{"compound": "rutile (titania)", "system": "titanium-site vanadium, charge -1, spin 1, about D2h symmetry, nucleus: Ti with 6 O at 1.92 to 2.02 Å, 3.54 Å from the atom with the most spin, mean of 4 alike", "method": "PBEsol on HSE06 geometries", "remark": "not checked against measurements", "e²qQ/h of ⁴⁷Ti [MHz]": -10.9}
{"compound": "cubic yttria", "space_group": "Ia-3", "system": "yttrium-site titanium, charge 0, spin 1/2, on the Y site with 6 O at a mean 2.28 Å, about S6 symmetry, nucleus: Ti with 6 O at 2.14 to 2.16 Å, part of the defect and with the most spin", "method": "r2SCAN on HSE06 geometries", "remark": "not checked against measurements", "e²qQ/h of ⁴⁷Ti [MHz]": -24.9}
{"compound": "4H-SiC", "space_group": "P63mc", "system": "Ga on Si's site next to Ti on Si's site, 4H polytype, charge 0, spin 1/2, on the hexagonal site of Si and the quasi-cubic site of Si, about Cs symmetry, nucleus: Ti with 4 C at 1.97 to 2.01 Å, part of the defect, 3.7 Å from the atom with the most spin", "method": "HSE", "remark": "not checked against measurements; probably depends on the cell's size", "e²qQ/h of ⁴⁷Ti [MHz]": 15.2, "η_EFG": 0.54}
{"compound": "MgO (magnesia)", "system": "magnesium-site titanium neighboring a vacant magnesium site, charge -2, spin 1, about C2v symmetry, nucleus: Ti with 6 O at 2.09 to 2.21 Å, part of the defect and with the most spin", "method": "r2SCAN on HSE06 geometries", "remark": "not checked against measurements", "e²qQ/h of ⁴⁷Ti [MHz]": -34.2}
{"compound": "antiferrodistortive STO", "system": "titanium-site osmium, charge +1, spin 3/2, about C1 symmetry, nucleus: Ti with 6 O at 1.87 to 2.04 Å, 3.93 Å from the atom with the most spin, mean of 3 alike", "method": "DD-PBE0 on HSE06 geometries", "remark": "not checked against measurements; some of the distortion may be the host's own", "e²qQ/h of ⁴⁷Ti [MHz]": 9.33}
{"compound": "AlN (aluminum nitride)", "system": "aluminum-site gallium neighboring aluminum-site titanium, charge 0, spin 1/2, about C1 symmetry, nucleus: Ti with 4 N at 1.96 to 2.05 Å, part of the defect and with the most spin", "method": "r2SCAN on HSE06 geometries", "remark": "not checked against measurements", "e²qQ/h of ⁴⁷Ti [MHz]": -30.9}
{"compound": "HfO2", "space_group": "Pca21", "system": "C on O's site next to Ti on Hf's site, charge +1, spin 1/2, on the O site with 3 Hf at a mean 2.10 Å, about C1 symmetry, nucleus: Ti with 6 O at 1.92 to 2.20 Å and 1 C at 1.94 Å, part of the defect, 1.94 Å from the atom with the most spin", "method": "PBEsol on HSE06 geometries", "remark": "not checked against measurements; this charge is never the stable one; the electron may be partly the host's own", "e²qQ/h of ⁴⁷Ti [MHz]": -56.3}
{"compound": "HfSiO4", "space_group": "I41/amd", "system": "P on Si's site next to Ti on Hf's site, charge -1, spin 1, about Cs symmetry, nucleus: Ti with 7 O at 2.13 to 2.46 Å, part of the defect and with the most spin", "method": "PBEsol on HSE06 geometries", "remark": "not checked against measurements; the sign means little, as η is near 1", "e²qQ/h of ⁴⁷Ti [MHz]": -52.7}
{"compound": "beta-gallium(III) oxide", "system": "gallium-site lithium neighboring gallium-site titanium, charge 0, spin 1/2, on the Ga site with 4 O at a mean 1.84 Å and the Ga site with 6 O at a mean 2.00 Å, about C1 symmetry, nucleus: Ti with 6 O at 1.75 to 2.21 Å, part of the defect, 4.52 Å from the atom with the most spin", "method": "DD-PBE0 on HSE06 geometries", "remark": "not checked against measurements", "e²qQ/h of ⁴⁷Ti [MHz]": -36.1}